Simulation summary

compound	case	theory	remark	result
near-interfacial V_O in an amorphous Al₂O₃/InGa₃Zn₂O₈ bilayer, both layers amorphous	site in the amorphous Al₂O₃ film, 1.2 Å off interface 1, bonds to 2 aluminum and 1 gallium	TASK	one site in one model; a nearby site is lower; a lower state of another sort isn't counted; includes a wider rearrangement of the stack; not converged with the cell's size; a lower structure may be missing; the same calculation in HSE06 missed its lab check	transition level above valence band of amorphous InGa3Zn2O8 (+2/0) 2.36 eV
near-interfacial V_O in an amorphous HfO₂/InGa₃Zn₂O₈ bilayer, both layers amorphous	site in the amorphous InGa₃Zn₂O₈ film, 6.3 Å off interface 2, bonds to 3 gallium and 1 zinc	HSE06	one site in one model; one charge is only metastable; the glass itself may hold the carrier; a nearby site is lower; a lower state of another sort isn't counted; a lower structure may be missing; this method missed its lab check	transition level above valence band of amorphous InGa3Zn2O8 (+2/+1) 2.89 eV; transition level below conduction band of amorphous InGa3Zn2O8 (+2/+1) -0.03 eV; transition level above valence band of amorphous HfO2 (+2/+1) 2.63 eV; transition level below conduction band of amorphous HfO2 (+2/+1) 2.92 eV